| Formula | Symmetry | Case | experiment | Method | Remark | Result |
|---|---|---|---|---|---|---|
| ThRhSn | P-62m | - | - | r2SCAN | - | cell volume per atom 22.6 Å3/atom |
| MoS2, doped with 10^19.8 cm⁻³ Nb, grown at 1100 °C with anion share 0.76 | - | - | - | HSE06 defect energies with mass action | in holes, at the solubility limit | log10 doping limit (cm⁻³) 20.62 |
| ZrPdTe4 | P2/m | - | - | r2SCAN+rVV10 | - | cell volume per atom 28.4 Å3/atom |
| TaHgSeS | P3m1 | - | - | r2SCAN+rVV10 | the magnetic order is undecided | maximum on-site magnetic moment 0.09 μ_B; magnetisation μ0M 0.03 T; abs((N_↑ − N_↓)/(N_↑ + N_↓)) at EF 25 %; FM stabilisation energy against the most favourable competing order 1.6 meV per magnetic atom |
| Al4Li4Si4H | R3m | - | - | r2SCAN | the magnetic order is undecided | maximum on-site magnetic moment 0.20 μ_B; magnetisation μ0M 0.04 T; abs((N_↑ − N_↓)/(N_↑ + N_↓)) at EF 7 % |
| HfO2: monoclinic HfO2 with 1 O and 1 H added, in charge state +1, structure fcb99f | - | - | - | r2SCAN | - | E − E_initial 0.02 eV |
| Ba2As | I4/mmm | (101) surface | - | r2SCAN+rVV10 | - | surface energy γ 0.51 J/m² |
| YRh2 | Fd-3m | - | - | PBE | - | net magnetization 0.00 μB/atom |
| NbYSi | P4/nmm | compare: mixture | - | RPBE | - | RPBE band gap 0.00 eV |
| PtLu | Pm-3m | - | PtLu (Pnma): formation enthalpy = -236.8 kJ/mol (298 K, high temperature calorimetry) | PBE | - | heat of formation -1.23 eV per atom |
| YZn (B2) at zinc richness 0.8 | - | - | - | PBE surface energies in the Wulff construction | - | contribution of {100} facets to the total surface area 11.8 % |
| A15 SnMo3 | Pm-3n | (100) surface, another cut | - | r2SCAN | - | surface energy γ 2.31 J/m² |
| KMnO4 (potassium permanganate) | I-42m | - | - | r2SCAN+U | - | calculated band-gap energy 2.13 eV |
| AlGdBa2O5 | P21/m | - | - | r2SCAN | - | density 6.10 g cm⁻³; cohesive energy (E_coh) 6.17 eV per atom |
| Ga2NpGe | P4/mmm | (111) surface | - | RPBE | - | H adsorption energy (RPBE) 0.06 eV; CO adsorption energy using the revised PBE functional of Hammer, Hansen and Nørskov -0.77 eV; E_ads(H) − E_ads(CO) (RPBE) 0.83 eV |
| PdPb2Cl6 | C2/m | - | - | r2SCAN | - | density 4.88 g cm⁻³; E_hull (compound itself excluded from the hull) 31 meV atom⁻¹; cohesive energy (E_coh) 3.07 eV per atom |
| 2H-cadmium iodide | P-3m1 | - | CdI2 (phase not stated): electronic permittivity = 4.6 (in the basal plane, infrared reflectivity) | r2SCAN | - | r2SCAN-calculated ε_inf 4.85 |
| InTe | Fm-3m | (311) surface | - | PBE | - | work function φ 4.40 eV |
| half-Heusler ZrPdPb | F-43m | (100) surface, another cut | - | r2SCAN+rVV10 | may be polar | surface energy γ 1.81 J/m² |
| Sr2La7In3N3 | Cmmm | (010) surface | - | PBE | - | work function φ 2.39 eV |
| magnesium-doped InP with a dopant concentration of 10^15.4 cm⁻³, grown at 600 °C and anion share 0.7 | - | - | - | HSE (33% exact exchange) defect energies in mass action | an upper limit | log₁₀(compensating charge density/cm⁻³) 12 |
| sodium-doped SnS with a dopant concentration of 10^19.6 cm⁻³, annealed at 350 °C after growth at 500 °C, an anion share of 1 and a hydrogen partial pressure of 10^−4 bar | - | - | - | VASP (PBEsol with hybrid band edges) | hydrogen from H2 or its compound with the anion, whichever gives it the lower chemical potential | log10 p (cm^-3) 19.63; log₁₀(compensating charge density/cm⁻³) 13.56; solid solubility as log10(atoms/cm³) 20.23; solute supersaturation Δμ -0.228 eV |
| In8La5Sr3 | Pm-3m | - | - | r2SCAN+rVV10 | - | maximum on-site magnetic moment 0.20 μ_B; magnetisation μ0M 0.02 T; abs((N_↑ − N_↓)/(N_↑ + N_↓)) at EF 23 %; FM stabilisation energy against the most favourable competing order 45.4 meV per magnetic atom |
| InCu2Tb2 | P4/mbm | - | - | r2SCAN | 4f moments left out | net magnetization 0.00 μB/atom |
| CdSrAs2O7 | P-1 | - | - | DD-r2SCANH with spin-orbit coupling | - | smallest vertical gap relative to the band gap Eg, both from DD-r2SCANH 0.14 eV |
| Al2ScYO6 | Pmn21 | - | - | r2SCAN | - | cell volume per atom 9.8 Å3/atom |
| Ir3Se8 | R-3 | - | - | r2SCAN | - | density 9.22 g cm⁻³; E_hull (compound itself excluded from the hull) -14 meV atom⁻¹; cohesive energy (E_coh) 4.14 eV per atom; electronic DOS g(EF) 0.38 per eV per atom |
| Ni2Sc4Y3 | P-62m | - | - | r2SCAN | - | cell volume per atom 23.4 Å3/atom |
| CuY2O2Cl3 | P3m1 | (11-20) surface | - | r2SCAN+rVV10 | - | surface energy γ 0.72 J/m² |
| CoSi2–Si junction (type B, P fraction 1/3 in atomic layer 2, doping density N = 3 × 10²⁰ cm⁻³) | - | - | - | PBEsol | - | W_sep 3.02 J/m²; Fermi-level penetration into the slab's own bands 0.00 eV |
| OsAl | Pm-3m | (310) surface | - | r2SCAN | - | surface energy γ 2.83 J/m² |
| Sn2Ni2Nd | I4/mmm | - | - | r2SCAN | 4f moments left out | net magnetization 0.00 μB/atom |